## HoBr2F (space group P63/mmc)
HSE06+D3 results
mass density: 6.32 g/cm3
energy above the lowest-energy combination of other phases: 1 meV per atom